First-principles data

the gas-phase insertion AlF3 + GeH2 → Al(GeH2F)F2 by ωB97X-D3(BJ) (remark: a species has a lower isomer) → Hirshfeld charge on the Al in the product 0.65 e, Hirshfeld charge on the Ge in the product 0.29 e